First-principles data

When a (100) slab of B31 manganese phosphide (5.2 Å thin film) is calculated with PBE, the mean distance to the nearest neighbour is 2.310 Å, the distance between the film's outermost nuclei is 4.668 Å and the shortest distance between two atoms is 2.309 Å.

We ran PBEsol on a (010) slab of Ti$_{2}$SO (Imm2) (12.2 Å thin film) and found that its mean distance to the nearest neighbour is 2.099 Å, its distance between the film's outermost nuclei is 10.63 Å and its shortest distance between two atoms is 1.972 Å.

When a (001) slab of NaSi$_{2}$ (P4$_{1}$32) (8.0 Å thin film) is calculated with PBEsol, the mean distance to the nearest neighbour is 2.570 Å, the distance between the film's outermost nuclei is 7.683 Å and the shortest distance between two atoms is 2.364 Å.

We ran PBE on the (11-20) surface of Mg2ZnSTe2 (P3m1) (6.5 Å film) and found that its mean distance to the nearest neighbour is 2.546 Å, its distance between the film's outermost nuclei is 5.002 Å and its shortest distance between two atoms is 2.331 Å.

When a (100) slab of NaScZn$_{4}$N$_{4}$ (P2/m) (17.3 Å thin film) is calculated with PBEsol, the mean distance to the nearest neighbour is 2.052 Å, the distance between the film's outermost nuclei is 15.69 Å and the shortest distance between two atoms is 1.934 Å.

When the (11-20) surface of AgInTe2 (R3m) (9.3 Å film) is calculated with PBE, the mean distance to the nearest neighbour is 2.772 Å, the distance between the film's outermost nuclei is 8.027 Å and the shortest distance between two atoms is 2.724 Å.

When a (10$\bar{1}$0) slab of Zr$_{2}$NbN$_{3}$ (P$\bar{3}$m1) (8.4 Å thin film) is calculated with PBE, the mean distance to the nearest neighbour is 2.131 Å, the distance between the film's outermost nuclei is 7.031 Å and the shortest distance between two atoms is 1.964 Å.

We ran PBEsol on a (100) slab of Sc$_{5}$InN$_{6}$ (C2/m) (14.3 Å thin film) and found that its mean distance to the nearest neighbour is 2.163 Å, its distance between the film's outermost nuclei is 12.79 Å and its shortest distance between two atoms is 2.104 Å.

When a (110) slab of zinc-blende indium phosphide (F$\bar{4}$3m) (14.5 Å thin film) is calculated with PBEsol, the mean distance to the nearest neighbour is 2.529 Å, the distance between the film's outermost nuclei is 12.93 Å and the shortest distance between two atoms is 2.509 Å.

We ran PBEsol on a (001) slab of Sr$_{2}$CuO$_{3}$ (distrontium cuprate) (Immm) (12.5 Å thin film) and found that its mean distance to the nearest neighbour is 2.121 Å, its distance between the film's outermost nuclei is 10.10 Å and its shortest distance between two atoms is 1.920 Å.

We ran PBEsol on a (100) slab of Fe$_{3}$Co (Pmma) (4.0 Å thin film) and found that its mean distance to the nearest neighbour is 2.349 Å, its distance between the film's outermost nuclei is 2.015 Å and its shortest distance between two atoms is 2.327 Å.

We ran PBE on a (11-20) film of LaLuO$_{3}$ (lanthanum lutetium oxide) (film thickness ~8 Å, plane indexed on the ordered lattice, Y replacing the outermost La atoms) and found that its mean distance to the nearest neighbour is 2.156 Å, its height between the outermost atoms is 5.862 Å and its distance from a replaced site to the nearest atom of the rest of the film is 2.124 Å.